Relaxed structures from a DFT study of these cases:
- an N vacancy with added 2 H near the interface of Al2O3 on GaN(0001)
- an N vacancy near the interface of Al2O3 on GaN(0001)

They can include metastable forms and reference structures, such as a clean host or a free molecule. Learned potentials proposed many of the starting structures, and made any amorphous part.

A periodic cell (Al52Ga75H6N74O79, charge +1), relaxed in r2SCAN:
286
Lattice="11.4785 0 0 -0.4415 11.47 0 -0.3313 -0.3754 23.6772" pbc="T T T"
N 0.794 10.109 0.024
N 8.758 2.406 0.084
N 2.511 4.025 0.073
N 10.879 4.827 0.134
N 6.532 0.193 0.219
N 0.326 1.716 0.186
N 4.814 6.265 0.193
N 1.692 7.068 0.249
N 6.961 8.607 0.162
N 3.903 9.367 0.186
N 10.077 7.885 0.3
N 9.164 10.888 0.273
Ga 7.308 3.607 0.586
Ga 5.123 1.471 0.671
Ga 2.151 2.206 0.699
H 8.031 6.235 0.746
Ga 2.539 10.636 0.741
Ga 8.305 0.708 0.849
Ga 10.455 3.018 0.779
Ga 4.305 4.468 0.761
Ga 1.213 5.252 0.803
Ga 3.485 7.581 0.828
Ga 0.376 8.4 0.84
Ga 5.65 9.873 0.831
Ga 10.969 11.358 0.792
Ga 6.487 6.929 0.929
Ga 8.695 9.113 0.907
Ga 9.704 6.136 0.952
N 7.4 3.776 2.59
N 5.184 1.462 2.655
N 2.11 2.217 2.667
N 10.5 2.994 2.721
N 4.302 4.51 2.714
N 1.224 5.277 2.741
N 2.542 10.638 2.704
N 10.953 11.391 2.733
N 8.284 0.711 2.771
N 9.645 6.046 2.846
N 6.502 6.832 2.829
N 3.433 7.577 2.758
N 0.358 8.352 2.772
N 8.722 9.11 2.824
N 5.646 9.878 2.764
Ga 3.431 0.953 3.346
Ga 5.645 3.239 3.316
Ga 6.503 0.209 3.374
Ga 0.353 1.711 3.362
Ga 8.72 2.511 3.355
Ga 2.546 3.986 3.366
Ga 10.962 4.749 3.43
Ga 7.84 5.524 3.373
Ga 4.732 6.284 3.404
Ga 1.668 7.059 3.405
Ga 10.072 7.853 3.447
Ga 3.866 9.375 3.382
Ga 0.8 10.136 3.41
Ga 9.182 10.911 3.411
Ga 6.957 8.622 3.459
N 6.517 0.196 5.317
N 3.424 0.949 5.3
N 0.345 1.704 5.314
N 8.734 2.488 5.309
N 5.65 3.24 5.274
N 2.54 3.994 5.319
N 7.847 5.527 5.315
N 4.75 6.3 5.337
N 1.661 7.053 5.346
N 3.866 9.368 5.327
N 0.784 10.119 5.348
N 10.948 4.756 5.365
N 10.064 7.83 5.374
N 6.968 8.611 5.381
N 9.184 10.899 5.351
Ga 5.187 1.464 5.947
Ga 4.316 4.503 5.935
Ga 11.392 -0.072 6.001
Ga 8.286 0.699 5.966
Ga 2.102 2.211 5.977
Ga 10.505 2.968 5.987
Ga 7.406 3.749 5.961
Ga 1.231 5.27 6.006
Ga 9.611 6.035 5.979
Ga 6.529 6.808 5.964
Ga 3.426 7.581 5.97
Ga 0.352 8.336 6.008
Ga 8.747 9.116 6.005
Ga 5.628 9.89 5.98
Ga 2.545 10.643 5.981
N 8.292 0.678 7.915
N 5.175 1.459 7.891
N 2.095 2.205 7.933
N 10.516 2.956 7.94
N 7.413 3.745 7.904
N 4.316 4.514 7.872
N 9.607 6.028 7.923
N 6.542 6.821 7.901
N 3.425 7.581 7.909
N 8.765 9.102 7.943
N 5.63 9.892 7.918
N 2.532 10.635 7.924
N -0.076 -0.09 7.95
N 1.22 5.266 7.967
N 0.35 8.319 7.952
Ga 8.736 2.458 8.547
Ga 5.635 3.237 8.512
Ga 2.574 3.981 8.545
Ga 4.768 6.305 8.493
Ga 6.976 8.625 8.527
Ga 3.862 9.371 8.549
Ga 6.511 0.214 8.563
Ga 3.424 0.937 8.581
Ga 0.348 1.673 8.63
Ga 10.905 4.753 8.582
Ga 7.842 5.534 8.564
Ga 1.679 7.062 8.588
Ga 10.067 7.795 8.594
Ga 0.79 10.092 8.621
Ga 9.194 10.892 8.591
N 5.631 3.252 10.436
N 4.78 6.323 10.412
N 6.487 0.257 10.509
N 3.399 0.924 10.533
N 8.741 2.457 10.48
N 2.604 3.975 10.501
N 7.813 5.535 10.522
N 10.07 7.757 10.543
N 6.987 8.669 10.455
N 3.854 9.378 10.484
N 9.216 10.894 10.534
N 0.344 1.635 10.619
N 10.878 4.745 10.553
N 1.7 7.031 10.566
N 0.799 10.022 10.58
Ga 1.228 5.215 11
Ga 10.478 2.929 11.139
Ga 7.393 3.721 11.05
Ga 4.378 4.56 11.068
Ga 6.51 6.871 11.072
Ga 3.491 7.591 11.09
Ga 8.773 9.114 11.095
Ga 5.632 9.928 11.066
Ga 8.279 0.677 11.184
Ga 5.14 1.521 11.172
Ga 2.122 2.211 11.188
Ga 2.537 10.612 11.205
Ga 9.537 6.021 11.269
Ga 0.34 8.239 11.253
Ga -0.51 11.273 11.304
H 8.315 0.634 12.718
O 1.119 5.018 12.829
O 6.582 7.382 12.838
O 7.317 3.35 12.869
O 4.791 4.78 12.908
O 3.889 7.512 12.889
O 9.076 8.964 12.923
O 5.337 10.005 12.88
O 4.762 1.933 12.952
O 1.834 2.433 13.024
O 10.406 2.991 13.076
O 9.035 6.13 13.125
O -0.248 10.704 13.1
O 2.556 10.822 13.084
O 0.228 7.846 13.157
Al 5.609 3.301 13.734
Al 8.143 7.67 13.655
Al 0.528 3.575 13.778
Al 5.298 8.392 13.803
Al 8.737 2.882 13.871
Al 4.045 6.067 13.907
Al 0.855 6.372 13.924
Al 4.161 10.903 13.941
Al 10.575 9.191 14.065
Al 1.142 11.115 14.304
Al 2.874 2.368 14.476
O 2.443 6.188 14.748
O 8.673 1.322 14.763
O -0.273 5.226 14.815
Al 9.356 5.726 14.89
O 6.97 8.618 14.852
O 5.554 0.461 15.011
O 4.12 3.585 14.967
O 4.254 9.423 14.972
O 5.082 6.855 15.072
O 9.654 7.617 15.09
O 3.073 0.718 15.198
O 0.445 0.763 15.19
O 6.654 2.957 15.214
O 8.975 4.015 15.156
O 0.725 9.598 15.228
O 9.456 10.236 15.225
O 1.386 3.127 15.339
Al 10.169 0.492 15.37
Al 7.038 1.165 15.592
O 7.541 5.94 15.658
Al 7.965 9.638 15.935
Al 6.508 7.316 16.12
Al 7.461 4.21 16.25
Al 4.515 0.83 16.492
Al 2.446 6.492 16.49
Al 0.649 1.98 16.625
Al -0.119 5.075 16.612
O 7.257 11.083 16.562
Al 4.311 3.945 16.685
Al 4.091 9.159 16.659
O 10.351 1.445 16.84
O 9.76 5.824 16.939
O 0.761 6.534 16.866
O 2.621 8.206 16.858
Al 0.989 9.052 16.878
Al 9.625 7.611 16.986
O 7.98 8.271 17.08
O 6.152 1.431 17.215
O 3.806 2.353 17.259
O 5.895 4.507 17.305
O 3.204 5.188 17.405
O 5.351 8.063 17.359
O 10.776 8.883 17.43
O 0.036 3.572 17.5
O 3.991 10.748 17.469
O 8.512 3.807 17.735
Al 9.543 2.435 18.015
Al 7.138 0.341 18.08
O 1.53 1.402 18.135
O 1.562 9.834 18.469
Al 9.084 5.355 18.62
O 8.487 1.17 18.756
Al 3.24 2.292 18.929
O 9.681 7.207 19.005
Al 5.834 4.619 19.097
Al 5.079 7.668 19.063
Al 10.272 9.293 19.098
Al 1.534 -0.043 19.198
O 5.917 10.755 19.264
O -0.63 11.012 19.285
Al 0.295 3.47 19.376
O 2.119 3.674 19.378
O 10.694 4.957 19.441
Al 2.915 5.312 19.366
O 4.634 6.002 19.387
O 8.684 10.103 19.355
Al 4.095 10.643 19.363
O 10.555 2.192 19.49
O 1.661 6.63 19.459
O 3.757 8.8 19.451
O 3.393 0.589 19.603
O 4.779 3.266 19.643
O 7.499 5.201 19.577
Al 1.944 8.434 19.648
Al 9.862 0.485 19.664
Al -0.209 6.664 19.812
Al 7.124 9.634 19.859
O 6.522 8.028 19.957
O 0.109 8.497 20.076
O 1.569 -0.298 21.127
O 6.733 2.129 21.325
O 0.512 3.628 21.328
O 3.054 5.139 21.317
O 3.976 10.622 21.335
O 9.314 0.603 21.395
Al 7.583 5.025 21.368
O 3.382 2.281 21.543
Al 5.204 2.934 21.511
O 8.969 3.84 21.511
O 5.801 4.775 21.501
O 2.034 8.633 21.474
O 10.766 6.313 21.556
O 7.26 9.692 21.634
Al 3.149 0.452 21.665
O 10.006 9.216 21.741
O 4.828 7.63 21.758
Al 0.467 9.572 21.753
Al 8.352 2.107 21.874
Al 2.221 3.645 21.851
Al 10.588 4.529 21.912
O 7.972 6.747 21.852
Al 6.624 8.017 21.903
Al 4.49 5.889 21.995
Al 3.66 8.999 22.003
Al 8.766 10.452 22.131
Al 9.599 7.487 22.156
H -0.027 1.319 22.841
H 6.227 -0.221 22.875
H 1.359 6.727 22.906
H 7.376 4.408 23.246
N 3.069 0.511 23.643
N 5.197 2.837 23.623

A periodic cell (Al52Ga75H6N74O79, charge -1), relaxed in r2SCAN:
286
Lattice="11.4785 0 0 -0.4415 11.47 0 -0.3313 -0.3754 23.6772" pbc="T T T"
N 0.804 10.141 0.038
N 8.689 2.537 0.139
N 2.502 4.003 0.071
N 10.984 4.799 0.143
N 4.622 6.278 0.145
N 6.538 0.151 0.24
N 0.301 1.713 0.211
N 6.951 8.433 0.203
N 3.902 9.38 0.201
N 1.65 7.091 0.28
N 10.119 7.935 0.311
N 9.125 10.9 0.306
H 8.357 6.02 0.373
Ga 5.154 1.481 0.646
Ga 7.163 4.008 0.623
Ga 2.136 2.202 0.7
Ga 4.291 4.472 0.733
Ga 2.552 10.655 0.749
Ga 10.425 3.041 0.794
Ga 1.249 5.255 0.818
Ga 3.452 7.596 0.828
Ga 5.69 9.78 0.835
Ga 10.941 11.358 0.803
Ga 8.284 0.793 0.852
Ga 9.777 6.125 0.904
Ga 6.501 6.506 0.889
Ga 0.376 8.436 0.859
Ga 8.659 9.066 0.906
N 5.191 1.468 2.652
N 2.112 2.215 2.677
N 10.508 2.995 2.748
N 7.42 3.752 2.718
N 4.308 4.503 2.713
N 2.549 10.644 2.718
N 8.291 0.712 2.787
N 1.241 5.279 2.763
N 9.668 6.052 2.838
N 6.515 6.825 2.85
N 3.435 7.581 2.773
N 0.368 8.364 2.797
N 8.724 9.104 2.834
N 5.652 9.874 2.775
N 10.954 11.391 2.75
Ga 3.444 0.96 3.338
Ga 5.662 3.243 3.328
Ga 6.51 0.208 3.36
Ga 0.354 1.714 3.363
Ga 8.724 2.507 3.38
Ga 2.56 3.986 3.366
Ga 10.965 4.757 3.429
Ga 7.852 5.522 3.373
Ga 4.753 6.284 3.389
Ga 1.677 7.063 3.409
Ga 10.075 7.845 3.437
Ga 6.954 8.593 3.438
Ga 3.876 9.373 3.378
Ga 0.805 10.143 3.417
Ga 9.175 10.903 3.399
N 6.52 0.196 5.321
N 3.431 0.949 5.306
N 0.353 1.702 5.328
N 5.646 3.237 5.304
N 2.545 3.991 5.332
N 7.863 5.532 5.343
N 4.751 6.297 5.346
N 3.87 9.368 5.336
N 8.75 2.477 5.352
N 10.955 4.755 5.379
N 1.665 7.053 5.361
N 10.07 7.83 5.382
N 6.972 8.612 5.387
N 0.79 10.122 5.362
N 9.188 10.894 5.356
Ga 5.193 1.462 5.95
Ga 4.319 4.504 5.939
Ga 11.391 -0.072 5.998
Ga 8.29 0.693 5.968
Ga 2.108 2.209 5.977
Ga 10.513 2.967 5.994
Ga 7.414 3.749 5.955
Ga 1.235 5.269 6.004
Ga 9.619 6.036 5.982
Ga 6.535 6.807 5.954
Ga 3.433 7.579 5.966
Ga 0.354 8.336 6.005
Ga 8.748 9.111 5.998
Ga 5.636 9.888 5.971
Ga 2.552 10.644 5.978
N 8.293 0.673 7.928
N 5.178 1.456 7.902
N 2.098 2.203 7.942
N 7.415 3.744 7.915
N 4.317 4.513 7.886
N 9.612 6.027 7.936
N 6.543 6.821 7.908
N 3.427 7.581 7.916
N 8.767 9.099 7.948
N 5.632 9.892 7.921
N 2.534 10.634 7.929
N -0.075 -0.092 7.957
N 10.522 2.955 7.957
N 1.222 5.265 7.977
N 0.352 8.318 7.958
Ga 8.738 2.456 8.547
Ga 5.637 3.236 8.512
Ga 2.575 3.981 8.547
Ga 4.771 6.305 8.493
Ga 6.976 8.623 8.524
Ga 3.866 9.37 8.545
Ga 6.512 0.21 8.566
Ga 3.427 0.935 8.582
Ga 0.35 1.671 8.631
Ga 10.907 4.752 8.588
Ga 7.843 5.533 8.563
Ga 1.681 7.061 8.587
Ga 10.068 7.794 8.596
Ga 0.791 10.09 8.617
Ga 9.194 10.887 8.59
N 5.629 3.25 10.444
N 4.78 6.322 10.418
N 6.485 0.256 10.517
N 3.4 0.921 10.537
N 8.741 2.454 10.488
N 2.603 3.974 10.507
N 7.812 5.534 10.53
N 10.068 7.754 10.549
N 6.984 8.671 10.459
N 3.855 9.377 10.484
N 9.215 10.889 10.538
N 0.343 1.631 10.625
N 10.876 4.744 10.564
N 1.699 7.029 10.572
N 0.799 10.018 10.58
Ga 1.226 5.213 11.005
Ga 10.478 2.926 11.146
Ga 7.392 3.719 11.054
Ga 4.378 4.559 11.071
Ga 6.509 6.873 11.076
Ga 3.491 7.591 11.088
Ga 8.77 9.111 11.098
Ga 5.629 9.93 11.075
Ga 8.279 0.673 11.187
Ga 5.138 1.519 11.178
Ga 2.121 2.207 11.185
Ga 2.536 10.606 11.203
Ga 9.535 6.02 11.279
Ga 0.338 8.236 11.257
Ga -0.511 11.267 11.304
H 8.314 0.618 12.72
O 1.109 5.01 12.834
O 6.577 7.388 12.842
O 7.311 3.343 12.874
O 4.789 4.779 12.915
O 3.89 7.522 12.888
O 9.067 8.957 12.926
O 5.321 10.022 12.887
O 4.753 1.931 12.963
O 1.842 2.428 13.017
O 10.407 2.984 13.085
O 9.032 6.127 13.137
O -0.255 10.686 13.096
O 2.544 10.807 13.079
O 0.219 7.832 13.159
Al 8.136 7.666 13.668
Al 5.607 3.298 13.75
Al 0.535 3.564 13.787
Al 5.292 8.41 13.812
Al 8.732 2.886 13.881
Al 4.048 6.077 13.904
Al 0.844 6.362 13.933
Al 4.139 10.927 13.962
Al 10.564 9.178 14.075
Al 1.133 11.092 14.302
Al 2.892 2.353 14.466
O 2.443 6.191 14.732
O 8.668 1.319 14.755
O -0.272 5.214 14.83
Al 9.351 5.729 14.914
O 6.962 8.627 14.853
O 5.567 0.469 15.02
O 4.133 3.573 14.976
O 4.248 9.437 14.979
O 5.076 6.869 15.071
O 9.642 7.626 15.095
O 3.099 0.69 15.172
O 0.449 0.752 15.176
O 6.658 2.958 15.226
O 8.961 4.022 15.158
O 0.705 9.576 15.226
O 9.444 10.241 15.215
O 1.411 3.103 15.324
Al 10.17 0.494 15.359
Al 7.047 1.166 15.612
O 7.524 5.944 15.662
Al 7.962 9.641 15.94
Al 6.499 7.324 16.132
Al 7.45 4.215 16.276
Al 4.529 0.834 16.509
Al 2.448 6.509 16.471
Al 0.654 1.982 16.618
Al -0.124 5.107 16.637
O 7.263 11.085 16.573
Al 4.315 3.945 16.704
Al 4.086 9.173 16.669
O 10.349 1.464 16.809
O 0.746 6.599 16.812
O 2.623 8.217 16.838
O 9.744 5.833 16.925
Al 0.962 9.011 16.88
Al 9.608 7.617 17.021
O 7.962 8.272 17.077
O 6.167 1.429 17.231
O 3.806 2.344 17.258
O 5.894 4.507 17.338
O 3.184 5.192 17.365
O 5.342 8.075 17.357
O 10.742 8.912 17.434
O 0.054 3.577 17.464
O 3.999 10.758 17.474
O 8.527 3.802 17.73
Al 9.554 2.429 18.013
Al 7.151 0.337 18.104
O 1.524 1.373 18.096
O 1.535 9.823 18.454
Al 9.082 5.348 18.632
O 8.506 1.168 18.753
Al 3.261 2.299 18.948
O 9.674 7.214 18.983
Al 5.064 7.683 19.069
Al 10.255 9.313 19.119
Al 1.524 -0.045 19.185
Al 5.822 4.643 19.166
O 2.116 3.678 19.302
O 4.596 6.021 19.338
O 5.915 10.762 19.283
O -0.648 11.025 19.3
Al 0.305 3.487 19.362
O 10.739 4.991 19.352
Al 2.894 5.318 19.351
O 1.649 6.652 19.423
O 3.739 8.818 19.428
O 8.662 10.106 19.381
Al 4.094 10.65 19.38
O 10.588 2.189 19.46
O 3.383 0.58 19.583
O 4.764 3.26 19.628
O 7.514 5.196 19.579
Al 9.858 0.512 19.713
Al 1.931 8.448 19.655
Al -0.217 6.675 19.814
O 6.508 8.031 19.949
Al 7.108 9.632 19.907
O 0.094 8.502 20.08
O 1.563 -0.295 21.119
O 6.743 2.162 21.266
O 0.536 3.646 21.283
O 3.016 5.136 21.264
O 3.961 10.626 21.334
O 9.286 0.625 21.432
O 9.091 3.799 21.384
O 5.75 4.822 21.4
Al 7.619 5.004 21.393
O 3.347 2.279 21.496
Al 5.213 2.949 21.522
O 10.764 6.303 21.543
O 2.026 8.646 21.476
Al 3.135 0.459 21.674
O 4.807 7.643 21.734
O 10.003 9.243 21.748
O 7.241 9.672 21.677
O 8.002 6.78 21.784
Al 0.456 9.59 21.774
Al 8.328 2.188 21.931
Al 2.219 3.647 21.863
Al 10.622 4.513 21.945
Al 4.433 5.903 21.987
Al 6.623 7.972 21.95
Al 3.653 9.006 22.026
Al 9.606 7.49 22.174
Al 8.741 10.464 22.166
H 6.245 -0.26 22.897
H -0.061 1.319 22.867
H 7.507 4.304 22.874
H 1.326 6.741 22.937
N 3.071 0.524 23.643
N 5.167 2.834 23.563

A periodic cell (Al52Ga75H6N74O79, charge +3), relaxed in r2SCAN:
286
Lattice="11.4785 0 0 -0.4415 11.47 0 -0.3313 -0.3754 23.6772" pbc="T T T"
N 8.717 2.494 0.119
N 2.513 4.018 0.054
N 10.903 4.793 0.148
N 0.792 10.104 0.064
N 6.531 0.184 0.218
N 0.314 1.707 0.193
N 4.763 6.273 0.194
N 1.668 7.066 0.249
N 6.972 8.548 0.163
N 3.895 9.363 0.159
N 10.024 7.838 0.326
N 9.153 10.904 0.282
H 7.892 5.629 0.493
Ga 5.125 1.471 0.685
Ga 2.143 2.208 0.706
Ga 10.467 3.006 0.816
Ga 7.271 3.547 0.805
Ga 4.282 4.474 0.774
Ga 1.229 5.244 0.812
Ga 3.452 7.593 0.833
Ga 5.641 9.853 0.827
Ga 2.547 10.638 0.759
Ga 10.964 11.356 0.824
Ga 8.291 0.715 0.865
Ga 9.699 6.063 0.937
Ga 6.432 6.881 0.913
Ga 0.353 8.382 0.862
Ga 8.681 9.117 0.925
N 5.174 1.453 2.659
N 2.099 2.21 2.667
N 10.486 2.979 2.741
N 7.38 3.74 2.704
N 4.29 4.499 2.719
N 1.21 5.269 2.741
N 2.536 10.627 2.708
N 10.942 11.383 2.749
N 8.274 0.704 2.777
N 9.6 6.026 2.814
N 6.513 6.801 2.793
N 3.423 7.57 2.756
N 0.339 8.337 2.778
N 8.71 9.105 2.827
N 5.637 9.862 2.752
Ga 6.492 0.193 3.385
Ga 3.416 0.942 3.356
Ga 0.35 1.7 3.382
Ga 8.726 2.477 3.416
Ga 5.599 3.217 3.374
Ga 2.529 3.978 3.38
Ga 10.945 4.742 3.435
Ga 7.825 5.509 3.418
Ga 4.722 6.274 3.404
Ga 1.658 7.05 3.414
Ga 10.052 7.837 3.445
Ga 3.858 9.365 3.393
Ga 0.79 10.123 3.419
Ga 9.171 10.901 3.428
Ga 6.946 8.607 3.456
N 6.503 0.184 5.318
N 3.411 0.938 5.301
N 0.334 1.695 5.322
N 8.722 2.472 5.343
N 5.627 3.225 5.305
N 2.525 3.985 5.323
N 7.83 5.517 5.336
N 4.741 6.291 5.329
N 1.649 7.043 5.345
N 3.855 9.358 5.327
N 0.77 10.107 5.347
N 10.929 4.75 5.359
N 10.046 7.814 5.366
N 6.95 8.596 5.37
N 9.168 10.887 5.356
Ga 4.297 4.499 5.949
Ga 11.378 -0.085 6.005
Ga 8.269 0.68 5.988
Ga 5.17 1.444 5.965
Ga 2.091 2.199 5.986
Ga 10.497 2.96 5.999
Ga 7.387 3.735 5.982
Ga 1.215 5.263 6.006
Ga 9.598 6.026 5.992
Ga 6.511 6.802 5.976
Ga 3.413 7.573 5.971
Ga 0.336 8.325 6.008
Ga 8.73 9.102 6.006
Ga 5.615 9.878 5.987
Ga 2.53 10.63 5.984
N -0.093 -0.103 7.946
N 8.273 0.668 7.927
N 5.161 1.445 7.899
N 2.083 2.193 7.935
N 10.501 2.949 7.942
N 7.393 3.734 7.916
N 4.303 4.507 7.878
N 9.589 6.018 7.926
N 6.522 6.817 7.904
N 3.41 7.573 7.905
N 0.334 8.309 7.946
N 8.745 9.094 7.939
N 5.615 9.887 7.921
N 2.515 10.621 7.921
N 1.203 5.258 7.96
Ga 5.615 3.224 8.52
Ga 2.557 3.974 8.536
Ga 4.75 6.301 8.494
Ga 6.957 8.619 8.532
Ga 3.846 9.362 8.549
Ga 6.494 0.206 8.58
Ga 3.41 0.919 8.578
Ga 0.329 1.66 8.618
Ga 8.723 2.449 8.55
Ga 10.891 4.745 8.578
Ga 7.82 5.527 8.561
Ga 1.664 7.053 8.582
Ga 10.049 7.79 8.584
Ga 0.773 10.082 8.617
Ga 9.178 10.884 8.591
N 5.609 3.235 10.448
N 4.76 6.319 10.41
N 6.468 0.259 10.53
N 3.387 0.902 10.527
N 8.73 2.452 10.48
N 2.589 3.967 10.487
N 10.864 4.739 10.547
N 7.787 5.529 10.513
N 10.05 7.757 10.527
N 6.966 8.667 10.46
N 3.839 9.37 10.481
N 9.198 10.893 10.533
N 0.32 1.622 10.599
N 1.686 7.019 10.559
N 0.78 10.014 10.576
Ga 7.379 3.713 11.036
Ga 1.214 5.204 10.989
Ga 2.1 2.192 11.126
Ga 10.468 2.923 11.125
Ga 4.36 4.555 11.051
Ga 6.487 6.866 11.067
Ga 3.474 7.587 11.085
Ga 8.755 9.115 11.076
Ga 5.61 9.928 11.072
Ga 8.267 0.675 11.19
Ga 5.104 1.513 11.18
Ga 9.52 6.019 11.224
Ga 0.323 8.227 11.229
Ga 2.518 10.593 11.205
Ga -0.526 11.266 11.299
H 8.324 0.645 12.727
O 1.122 4.983 12.823
O 6.539 7.382 12.839
O 7.316 3.32 12.853
O 4.82 4.79 12.883
O 3.875 7.522 12.891
O 9.048 8.982 12.91
O 5.3 10.031 12.884
O 4.662 1.966 12.988
O 1.843 2.368 12.958
O 10.431 2.975 13.074
O 9.002 6.143 13.071
O 0.213 7.827 13.126
O -0.266 10.697 13.108
O 2.532 10.789 13.085
Al 8.107 7.684 13.616
Al 5.623 3.318 13.714
Al 0.597 3.496 13.726
Al 8.757 2.869 13.849
Al 5.266 8.425 13.788
Al 4.067 6.064 13.879
Al 0.878 6.367 13.884
Al 10.562 9.184 14.026
Al 4.125 10.931 13.971
Al 3.008 2.301 14.311
Al 1.137 11.047 14.312
O 2.462 6.174 14.718
O 8.709 1.333 14.782
O -0.265 5.31 14.836
Al 9.388 5.725 14.776
O 6.943 8.632 14.837
O 4.141 3.59 14.93
O 5.597 0.471 15.004
O 9.623 7.62 15.011
O 4.254 9.442 14.988
O 8.973 4.051 15.106
O 5.052 6.842 15.103
O 0.506 0.717 15.228
O 3.157 0.679 15.158
O 6.675 2.967 15.185
O 0.689 9.509 15.226
O 9.452 10.242 15.241
O 1.469 3.089 15.259
Al 10.221 0.501 15.366
Al 7.064 1.192 15.582
O 7.583 5.988 15.682
Al 7.919 9.689 15.893
Al 6.485 7.334 16.106
Al 7.461 4.24 16.182
Al 2.555 6.541 16.433
Al 4.546 0.858 16.479
Al 0.727 2.045 16.578
Al 4.275 3.957 16.632
Al -0.055 5.225 16.612
O 7.246 11.113 16.572
Al 4.125 9.213 16.678
O 10.415 1.547 16.791
O 0.824 6.745 16.771
Al 9.537 7.66 16.801
Al 0.955 8.802 16.828
O 2.705 8.225 16.893
O 9.828 5.925 17.024
O 7.956 8.333 17.068
O 6.173 1.487 17.21
O 5.876 4.524 17.222
O 3.825 2.373 17.256
O 3.192 5.207 17.402
O 5.374 8.097 17.374
O 0.192 3.706 17.458
O 10.711 8.781 17.455
O 4.022 10.791 17.501
O 8.523 3.806 17.665
Al 9.513 2.418 17.965
Al 7.122 0.372 18.075
O 1.562 1.47 18.138
O 1.474 9.793 18.451
Al 9.084 5.284 18.565
O 8.51 1.152 18.739
Al 3.239 2.308 18.912
Al 5.816 4.616 18.983
Al 10.391 9.486 19.026
Al 5.1 7.699 19.073
Al 1.591 -0.015 19.153
O 9.369 7.062 19.213
O -0.6 11.163 19.243
Al 0.327 3.52 19.319
O 5.941 10.793 19.288
O 10.522 2.298 19.45
O 2.155 3.693 19.423
O 10.709 5.011 19.41
Al 2.943 5.333 19.371
O 4.674 6.016 19.381
O 8.763 10.099 19.439
Al 4.119 10.667 19.388
O 7.464 5.176 19.489
O 1.652 6.628 19.474
O 3.759 8.82 19.478
O 3.391 0.6 19.602
H 8.538 7.419 19.567
Al 1.921 8.444 19.627
Al 9.886 0.587 19.708
O 4.811 3.309 19.659
Al -0.189 6.648 19.906
O 6.589 8.063 19.933
Al 7.157 9.698 19.88
O 0.015 8.453 20.015
O 1.568 -0.287 21.129
Al 7.599 5.134 21.239
O 6.72 2.091 21.316
O 0.507 3.657 21.309
O 3.101 5.15 21.313
O 3.974 10.633 21.337
O 9.328 0.665 21.431
O 1.988 8.646 21.449
Al 5.234 2.959 21.512
O 3.427 2.296 21.561
O 8.889 3.929 21.6
O 10.777 6.305 21.608
Al 3.155 0.469 21.676
O 5.907 4.802 21.657
O 4.849 7.644 21.729
O 7.272 9.722 21.655
Al 2.234 3.656 21.82
O 8.003 6.804 21.789
O 10.051 9.241 21.806
Al 0.475 9.618 21.821
Al 8.31 2.148 21.913
Al 6.632 8.051 21.915
Al 10.587 4.518 21.951
Al 4.521 5.9 22.012
Al 3.639 8.998 21.972
Al 8.789 10.481 22.14
Al 9.627 7.512 22.19
H -0.043 1.312 22.849
H 6.225 -0.219 22.873
H 1.338 6.722 22.906
N 3.075 0.522 23.647
N 5.252 2.887 23.656
